trigonal C2S2Ti3Zr in P3m1
functional: r²SCAN
real part of the dielectric function at 633 nm: 0.62
optical dielectric constant (imaginary part, 633 nm): 13

tetragonal AuBa2NRh in P4/mmm
functional: r²SCAN+rVV10
real part of the dielectric function at 633 nm: 0.48
optical dielectric constant (imaginary part, 633 nm): 9.7

monoclinic BiPoTl3 in P2_1/m
functional: r²SCAN+rVV10
real part of the dielectric function at 633 nm: 5.3
optical dielectric constant (imaginary part, 633 nm): 28

SmPd2Al3 in P6/mmm
functional: r²SCAN
real part of the dielectric function at 633 nm: -0.96
optical dielectric constant (imaginary part, 633 nm): 11

Hf3Zn3C in Fd-3m
functional: r²SCAN
real part of the dielectric function at 633 nm: -0.35
optical dielectric constant (imaginary part, 633 nm): 20

PrCr2Si2C in P4/mmm
functional: r²SCAN
real part of the dielectric function at 633 nm: 7.1
optical dielectric constant (imaginary part, 633 nm): 16

rhombohedral Ag2LaMg in R-3m
functional: r²SCAN
real part of the dielectric function at 633 nm: -6.7
optical dielectric constant (imaginary part, 633 nm): 13

rhombohedral Ag5Sr2Zn12 in R-3m
functional: r²SCAN
real part of the dielectric function at 633 nm: -17
optical dielectric constant (imaginary part, 633 nm): 13

tetragonal Nb2Pd3 in I4/mmm
functional: r²SCAN
real part of the dielectric function at 633 nm: -14
optical dielectric constant (imaginary part, 633 nm): 22

cubic CaNi7O12 in Im-3
functional: r²SCAN+U
real part of the dielectric function at 633 nm: 0.90
optical dielectric constant (imaginary part, 633 nm): 7.8

simple hexagonal Sn
functional: r²SCAN
real part of the dielectric function at 633 nm: -35
optical dielectric constant (imaginary part, 633 nm): 38

tetragonal B12ScY in P4/mmm
functional: r²SCAN
real part of the dielectric function at 633 nm: 3.8
optical dielectric constant (imaginary part, 633 nm): 2.1

monoclinic Au2RbTl2 in C2/m
functional: r²SCAN
real part of the dielectric function at 633 nm: -4.2
optical dielectric constant (imaginary part, 633 nm): 14

hexagonal AgPrSn in P6_3mc
functional: r²SCAN
real part of the dielectric function at 633 nm: 0.91
optical dielectric constant (imaginary part, 633 nm): 27

rhombohedral Cu2Pd7Sr3 in R-3m
functional: r²SCAN
real part of the dielectric function at 633 nm: -3.1
optical dielectric constant (imaginary part, 633 nm): 22

monoclinic C2ClLa2 in C2/c
functional: r²SCAN
real part of the dielectric function at 633 nm: 3.3
optical dielectric constant (imaginary part, 633 nm): 8.9

rhombohedral HfMn4V in R3m
functional: r²SCAN
real part of the dielectric function at 633 nm: 4.4
optical dielectric constant (imaginary part, 633 nm): 28

tetragonal Co2HfSc in P4/mmm
functional: r²SCAN
real part of the dielectric function at 633 nm: 9.3
optical dielectric constant (imaginary part, 633 nm): 14

cubic Ir3La4 in I-43d
functional: r²SCAN
real part of the dielectric function at 633 nm: 5.8
optical dielectric constant (imaginary part, 633 nm): 20

BaPdGa in Pbcm
functional: r²SCAN
real part of the dielectric function at 633 nm: -5.4
optical dielectric constant (imaginary part, 633 nm): 20

hexagonal GePb3Zr5 in P6_3/mcm
functional: r²SCAN
real part of the dielectric function at 633 nm: 5.9
optical dielectric constant (imaginary part, 633 nm): 21

ScRhIrZn in Pmmm
functional: r²SCAN
real part of the dielectric function at 633 nm: 4.7
optical dielectric constant (imaginary part, 633 nm): 19

La3Fe in P-1
functional: r²SCAN
real part of the dielectric function at 633 nm: -0.81
optical dielectric constant (imaginary part, 633 nm): 22

cubic Ge12Pt4Y in Im-3
functional: r²SCAN
real part of the dielectric function at 633 nm: 1.3
optical dielectric constant (imaginary part, 633 nm): 15